According to r2SCAN, orthorhombic BaCoGe2 (space group Cmcm, orthorhombic) has a 5p-projected electron count per Ba site in the occupied bands of 6.0, a normalized first moment of the occupied Ba 5p projected density of states about EF of -13.11 eV, a 3d-projected electron count per Co site in the occupied bands of 7.8, a normalized first moment of the occupied Co 3d projected density of states about EF of -1.99 eV, a 4s-projected electron count per Ge site in the occupied bands of 1.6 and a normalized first moment of the occupied Ge 4s projected density of states about EF of -8.22 eV.
At the r2SCAN level, SrCoAl4 (space group Pmma) shows a 3d-projected electron count per Co site in the occupied bands of 8.1, a normalized first moment of the occupied Co 3d projected density of states about EF of -1.63 eV, a 3p-projected electron count per Al site in the occupied bands of 2.3 and a normalized first moment of the occupied Al 3p projected density of states about EF of -3.01 eV.